Simulation summary

Sb$_2$Te$_3$, knocked-on antimony atom, tetradymite structure, PKA bonded to 6 Te, 140-atom supercell at 0 K, r2SCAN+rVV10 lattice, recoil along [-0.49 -0.51 1 -0.26], 24° from the nearest bond direction, impact parameter 1.3 Å with the Te atom 2.9 Å ahead by r²SCAN molecular dynamics (remark: not checked against measurements; there may be one vacancy fewer) => E$_d$ (Frenkel defect, not necessarily of the primary knock-on atom) 12.5 eV